{"formula": "HCOOH* → HCOO* + H* step on the (10-15) facet of Ru precovered with 1.2 DMPD per nm²", "case": "1.69 nm² cell, dmpd: 2,4-dimethylpentadienyl", "xc": "harmonic transition-state theory on rev-vdW-DF2", "remark": "this method missed its lab check on clean surfaces' barriers", "log10 of the forward rate constant in s⁻¹ (200 °C)": 11.8, "log10 of the forward rate constant in s⁻¹ (300 °C)": 12.2, "log10 of the forward rate constant in s⁻¹ (400 °C)": 12.4, "log10 of the backward rate constant in s⁻¹ (300 °C, per site at unit coverages)": 0.0}
{"formula": "reaction SiH3CH3* → CH3* + SiH3* on Si-terminated MnP-type RhSi(011) (axes b < a < c) precovered with 8.8 CH3 per nm²", "case": "surface cell area 1.58 nm²", "xc": "harmonic transition-state theory on rev-vdW-DF2", "remark": "this method missed its lab check on clean surfaces' barriers; the layer rearranges into a lower form than its reference; the layer has a lower arrangement that the search missed; counts from the reactant's rearranged layer; the top may be too high, as its layer is in a higher form than the reactant's; the search may have missed a lower arrangement of the layer; only an estimate, as no saddle converged", "log10 of the forward rate constant in s⁻¹ (200 °C)": -24.2, "log10 of the forward rate constant in s⁻¹ (300 °C)": -18.1, "log10 of the forward rate constant in s⁻¹ (400 °C)": -13.7}
{"formula": "Si3H8* → SiH3SiHSiH3* + H* on Ni/Si-terminated NiSi(111) with 2.6 preadsorbed PF3 per nm²", "case": "surface cell area 1.16 nm²", "xc": "harmonic transition-state theory on optB88-vdW//rev-vdW-DF2", "remark": "the same calculation in rev-vdW-DF2 missed its lab check on clean surfaces' barriers; an adsorbed state may be short-lived", "log10 of the forward rate constant in s⁻¹ (200 °C)": 9.1, "log10 of the forward rate constant in s⁻¹ (300 °C)": 9.7, "log10 of the forward rate constant in s⁻¹ (400 °C)": 10.2}
{"formula": "the reaction CH3Br* → CH3* + Br* on Si/Ti-terminated C54-TiSi2(131) (axes a < b < c)", "xc": "harmonic transition-state theory on optB88-vdW//rev-vdW-DF2", "remark": "the same calculation in rev-vdW-DF2 missed its lab check on barriers", "log10 of the forward rate constant in s⁻¹ (200 °C)": 8.3, "log10 of the forward rate constant in s⁻¹ (300 °C)": 9.1, "log10 of the forward rate constant in s⁻¹ (400 °C)": 9.6, "log10 of the backward rate constant in s⁻¹ (300 °C, per site at unit coverages)": -6.1, "log10 of the reaction probability per collision from the gas (300 °C)": 0.0}
{"formula": "the reaction Al(N(CH3)2)2* + NiCl2* → Al(N(CH3)2)2Cl* + NiCl* on Al-terminated Ni2Al3(10-11)", "xc": "harmonic transition-state theory on rev-vdW-DF2", "remark": "this method missed its lab check on barriers", "log10 of the forward rate constant in s⁻¹ (200 °C, per site at unit coverages)": 6.2, "log10 of the forward rate constant in s⁻¹ (300 °C, per site at unit coverages)": 7.3, "log10 of the forward rate constant in s⁻¹ (400 °C, per site at unit coverages)": 8.0, "log10 of the backward rate constant in s⁻¹ (300 °C, per site at unit coverages)": 2.7}
{"formula": "the reaction Al(N(CH3)2)(C2H5)* → Al(C2H5)* + N(CH3)2* on Al-terminated D023-ZrAl3(110)", "xc": "harmonic transition-state theory on rev-vdW-DF2", "remark": "this method missed its lab check on barriers", "log10 of the forward rate constant in s⁻¹ (200 °C)": 6.1, "log10 of the forward rate constant in s⁻¹ (300 °C)": 7.5, "log10 of the forward rate constant in s⁻¹ (400 °C)": 8.4, "log10 of the backward rate constant in s⁻¹ (300 °C, per site at unit coverages)": 6.4}
{"formula": "reaction Hf(CH3)2Cp2* → Hf(CH3)2(Cp)* + (Cp)* on Si-terminated HfSi(210) (axes b < c < a)", "xc": "harmonic transition-state theory on RPBE//rev-vdW-DF2", "remark": "DFT didn't follow the whole path", "log10 of the forward rate constant in s⁻¹ (200 °C)": -5.0, "log10 of the forward rate constant in s⁻¹ (300 °C)": -2.1, "log10 of the forward rate constant in s⁻¹ (400 °C)": 0.0, "log10 of the backward rate constant in s⁻¹ (300 °C, per site at unit coverages)": -5.7, "log10 of the reaction probability per collision from the gas (300 °C)": -21.0}
{"formula": "the reaction CH3CH2OH* → CH3CH2O* + H* on Mo(110) precovered with 10.7 O per nm²", "case": "1.12 nm² cell", "xc": "harmonic transition-state theory on optB88-vdW//rev-vdW-DF2", "remark": "the same calculation in rev-vdW-DF2 missed its lab check on clean surfaces' barriers; the layer has a lower arrangement that the search missed", "log10 of the forward rate constant in s⁻¹ (200 °C)": 6.8, "log10 of the forward rate constant in s⁻¹ (300 °C)": 7.8, "log10 of the forward rate constant in s⁻¹ (400 °C)": 8.6}
{"formula": "reaction Ir(acac)(CO)2* + O* → Ir(acac)(CO)* + CO2* on Ir(211) precovered with 7.7 O per nm²", "case": "1.82 nm² cell, acac: acetylacetonate", "xc": "harmonic transition-state theory on RPBE//rev-vdW-DF2", "remark": "an adsorbed state may be short-lived; it may split as it lands; the path may rise further; only an estimate, as no saddle converged; may be too fast, as any rise to the separated fragments isn't counted", "log10 of the forward rate constant in s⁻¹ (200 °C, per site at unit coverages)": 2.9, "log10 of the forward rate constant in s⁻¹ (300 °C, per site at unit coverages)": 4.7, "log10 of the forward rate constant in s⁻¹ (400 °C, per site at unit coverages)": 5.9}
{"formula": "MoBr4* → MoBr3* + Br* on I-precovered, Si-terminated Mo3Si(110) (5.9 I/nm²)", "case": "surface cell area 1.35 nm²", "xc": "harmonic transition-state theory on RPBE//rev-vdW-DF2", "remark": "an adsorbed state may be short-lived; may be too fast, as any rise to the separated fragments isn't counted; the reactant is unbound in this method, so this means little", "log10 of the forward rate constant in s⁻¹ (200 °C)": -2.9, "log10 of the forward rate constant in s⁻¹ (300 °C)": -0.5, "log10 of the forward rate constant in s⁻¹ (400 °C)": 1.3}
{"formula": "the reaction Sc(acac)3* → Sc(CH3C(O)CHC(CH2)O)(acac)2* + H* on Al/Sc-terminated Al3Sc(111) precovered with 4.9 CH3 per nm²", "case": "2.03 nm² cell, acac: acetylacetonate", "xc": "harmonic transition-state theory on optB88-vdW//rev-vdW-DF2", "remark": "the same calculation in rev-vdW-DF2 missed its lab check on clean surfaces' barriers; may be too fast, as any rise to the separated fragments isn't counted", "log10 of the forward rate constant in s⁻¹ (200 °C)": 2.8, "log10 of the forward rate constant in s⁻¹ (300 °C)": 4.7, "log10 of the forward rate constant in s⁻¹ (400 °C)": 6.0}
{"formula": "splitting of adsorbed Al(CH3)2Cl into adsorbed Al(CH3)2 and one chlorine adatom on the Al-terminated (001) face of theta-phase CuAl2 precovered with iodine at an areal density of 6.8 atoms/nm²", "case": "surface cell area 1.46 nm²", "xc": "harmonic transition-state theory on RPBE//rev-vdW-DF2", "remark": "the saddle has no imaginary mode on a rigid slab; the surface itself rearranges; may be too fast, as any rise to the separated fragments isn't counted", "log10 of the forward rate constant in s⁻¹ (200 °C)": -3.6, "log10 of the forward rate constant in s⁻¹ (300 °C)": -1.0, "log10 of the forward rate constant in s⁻¹ (400 °C)": 0.9}